Computed values

| Compound | Symmetry | System | Functional | Remark | Result |
|---|---|---|---|---|---|
| Rb$_3$KH$_2$F$_2$ | I4/mmm, #139 | neutral vacancy on the rubidium sublattice (next to 4 F and 2 H), 32-atom supercell, elemental reference states | PBE+D3(BJ) | doubtful: it includes the strain energy of another functional's geometry | formation energy 3.45 eV |
| monoclinic BaBiO$_3$ | C2/m, #12 | neutral carbon interstitial, 30-atom supercell, elemental reference states | r2SCAN | doubtful: it includes the strain energy of another functional's geometry | formation energy 0.93 eV |
| Zr6CN5 | C2/m | - | PW91 | - | theoretical band gap 0.00 eV |
| LuSc$_3$Ga$_2$Al$_2$O$_{12}$ | R3, #146 | - | PBE | - | bulk modulus 165 GPa |
| CdS | - | film with its surfaces parallel to the (110) planes, about 10 Å thick, with tellurium in place of the outermost sulfur | HSE06@PBE | - | electron affinity 3.73 eV |
| CaGe | Cmcm, #63 | - | r2SCAN | doubtful | mean Fermi velocity 4.047 10⁵ m/s |
| Nb$_2$W$_5$ | C2/m, #12 | - | PBEsol | - | density of states within about 0.2 eV of the Fermi level 0.422 states/eV per atom |
| Cd3ZnSSe3 | Cm | - | Stillinger-Weber (force field) | - | volume 25.6 Å³/atom |
| W$_6$Cr$_7$ | R$\bar{3}$m, #166 | - | PBE | - | density of states within about 0.4 eV of the Fermi level 1.064 states/eV per atom; shear modulus (Hill average) 101.8 GPa; Young's modulus (Hill average) 272.6 GPa; elastic constant C11 423.1 GPa; elastic constant C12 242.9 GPa; elastic constant C13 186.1 GPa |
| spinel MnCr2S4 | Fd-3m | - | PBE | not the ground state | theoretical widest gap near the Fermi level 0.367 eV; theoretical gap between filled and empty levels 0.367 eV |
| TiSiO4 | C2/m | - | r2SCAN | - | lattice constant a 9.571 Å; lattice constant b 3.701 Å; lattice constant c 7.278 Å |
| AuSn$_2$In$_2$ | C2, #5 | silver replacing gold (site 1 of 2), 1 of 6 replaced | LDA | doubtful: it includes the strain energy of another functional's geometry | substitution energy 0.56 eV |
| Cu$_3$Zr$_2$Zn | P$\bar{3}$m1, #164 | - | LDA | doubtful: it includes the strain energy of another functional's geometry | formation energy -0.18 eV/atom |
| In$_3$ScAl$_2$N$_6$ | P31m, #157 | - | r2SCAN | - | theoretical widest gap near the Fermi level 1.706 eV; theoretical gap between filled and empty levels 1.706 eV |
| FeNiB$_2$ | Amm2, #38 | - | RPBE | - | net magnetic moment 0.29 μB/atom |
| MnP (100) surface | Pnma, #62 | slab thickness = 5.2 Å | PBEsol | - | surface energy 2.84 J/m2 |